compound; space group; system; functional; remark; result
a bilayer of HfSSe (Se-Hf-S from the bottom) on HfS2 in AbC BcA stacking; -; sites lettered from the bottom, anions in capitals, strained to a common lattice; r²SCAN+rVV10; not checked against measurements; "E − E(AbC AbC) 20.22 meV per unit cell; interlayer spacing d (between the facing atomic planes) 3.217 angstrom; potential step (top vacuum minus bottom vacuum) 52.3 mV; rigid-layer shear (C) mode frequency 10.4 1/cm; interlayer breathing mode frequency in the rigid-layer approximation 28.6 1/cm; net number of electrons transferred per unit area from the lower layer to the upper layer -0.54 ×10¹² cm⁻²"
BAs (F-43m) with C on 3.12% of the B sites (1.1×10²¹ cm⁻³); -; periodic array of neutral dopants, at the undoped r2SCAN lattice, no spin-orbit coupling; LAK on r²SCAN geometries; not checked against measurements; "conduction band edge shift ΔEc on doping (lowest split level) -0.185 eV; CB-edge spectral weight in the lowest split level 58 %; doping-induced shift of the second-lowest level of the split conduction band edge -0.024 eV; spectral weight of the first excited sublevel of the split conduction band minimum (CBM) 32 %; doping-induced shift of the third-lowest sublevel of the split conduction band edge 0.646 eV; third-lowest split CB-edge level spectral weight 10 %"
lone W adatom at a square-microfaceted A step on Ag(111); -; -; transition-state theory on r²SCAN+rVV10; "this method missed its lab check on barriers; the adatom is metastable, as it's lower once it enters or rearranges the surface; only a scale, as the barrier is under 3 kT"; "single-path rate of terrace migration by hopping at 25 °C 1.3e+11 s⁻¹; single-path rate of terrace migration by hopping at 100 °C 2e+11 s⁻¹; single-path rate of terrace migration by hopping at 250 °C 3.2e+11 s⁻¹; single-path rate of terrace migration by hopping at 400 °C 4.2e+11 s⁻¹"
amorphous ternary oxide containing indium and gallium in a mole ratio of 2 to 1; -; "H atom (of a hydroxyl; nearest O at 0.979 and 1.89 Å; its O has In at 2.19 Å (which has 6 O), In at 2.34 Å (6 O), In at 2.49 Å (6 O)) at interstitial H (charge +1; as a hydroxyl; nearest metals In at 2.5 Å, In at 2.7 Å, In at 2.7 Å, In at 2.8 Å and In at 2.9 Å)"; r2SCAN meta-GGA; "such values missed their lab check, which had only other elements; a learned potential made the glass"; "electric quadrupole coupling constant C_Q of the ²H nucleus 0.251 MHz; asymmetry parameter η of the electric field gradient tensor 0.05"
dissociation of adsorbed SiH3SiH2SiH2 to adsorbed SiH2SiH2 and SiH3 on Si-terminated HfSi(210) (lattice constants b < c < a); -; -; rev-vdW-DF2; "not checked against measurements; an adsorbate has partly split"; reaction energy with each species adsorbed separately -0.32 eV
fluorine-terminated rutile GeO2(110), terminal F 5.6 nm⁻², bridging F 5.6 nm⁻²; -; etch step *GeF + HF(g) → *GeF-F + H (on 1 O) (HF splitting its H-F bond), periodic slab with a lateral area of 1.07 nm²; r²SCAN+rVV10; "other bonds change too; sensitive to the slab's thickness"; out-of-plane dipole change per cell at the transition state (relative to the surface before reaction, positive outwards) 0.17 e Å
adsorbed AlI3 on Al3Sc(111) (mixed Al/Sc termination, Cl precoverage 8.6 nm⁻²); -; simulation cell of 1.16 nm² in the surface plane; rev-vdW-DF2; -; longest Al-I bond length in the adsorbate 2.52 angstrom
HfF4 (100) surface; -; "ligand transfer F* + AlCl(CH3)2 → CH3* + AlFCl(CH3), which hands CH3 to a top Hf atom (originally bonded to 6 F; already with 2 CH3 in place of as many F), lateral cell area of 1.52 nm²"; r²SCAN+rVV10; "this method missed its lab check on barriers; a lower path may exist; the barrier may be largely the molecule's release from another site"; "activation barrier relative to the adsorbed state 2.08 eV; transition-state energy vs. reactants at infinite separation 0.48 eV"
wurtzite OZn; P63mc, No. 186; Li–Si complex (Li_Zn–Si_Zn), charge +1, Cs symmetry, local vibrational mode: the 8th highest of 8 found about its light atoms, in a phonon gap; r2SCAN meta-GGA; further local modes may be missing; "fraction of the mode's kinetic energy on one O atom 1.64 Å from the defect Si atom 0.32; fraction of the mode's kinetic energy on one O atom 1.66 Å from the defect Si atom 0.31; mode kinetic energy fraction on O at 1.67 Å from the defect Si atom (higher value of 2 such neighbors) 0.09; mode kinetic energy fraction on the defect Li 0.09; proportion of the vibrational mode's kinetic energy carried by an O neighbour 1.67 Å away from the Si of the defect (lesser share of 2 such neighbours) 0.03; mode kinetic energy fraction on the defect Si 0.02"
GaInO4Zn; P2/m, No. 10; Al–O complex (Al_Ga–O_i), no cation disorder, net spin moment 1 μB in charge state -1 and 0 μB in charge state -2, charge state -2 being a metastable configuration; r2SCAN meta-GGA; "one charge is never the lowest (negative U); the pair isn't bound at some charges; this method missed its lab check"; "(−/2−) level relative to the valence band maximum 1.53 eV; (−/2−) level's depth below the conduction band minimum 0.27 eV"
2H-MoSe2 (space group P63/mmc) with Ru replacing 4.17% of the Mo atoms (6.7×10²⁰ cm⁻³); -; bulk layered host, neutral dopants in periodic supercell geometry, lattice held at undoped r2SCAN+rVV10 values, site sym. mm2, w/o SOC; TASK on r²SCAN+rVV10 geometries; "not checked against measurements; another form is close in energy, and other methods may prefer it"; "valence band edge shift due to doping (lowest split component) -0.076 eV; Bloch spectral weight of the lowest level of the split VBM 87 %; doping-induced shift of the second-lowest sublevel of the split valence band edge 0.311 eV; spectral weight of the second-lowest sublevel of the split valence band edge 9 %"
amorphous ternary oxide containing gallium and zinc in a mole ratio of 1 to 2; -; "12 O atoms (those within 4 Å of the defect) at interstitial H (charge -1; as H on metal; nearest metals Zn at 1.6 Å, Zn at 1.6 Å, Ga at 3.0 Å, Zn at 3.5 Å and Zn at 3.6 Å)"; r2SCAN meta-GGA; "not checked against measurements; a learned potential made the glass; usually not the lowest form at this charge; includes a lasting rearrangement of the glass; without the cell's charged background, about 0.2 eV higher per unit of positive charge"; average O 1s XPS binding-energy shift (initial-state approximation, referenced to the same atoms without the defect) 0.05 eV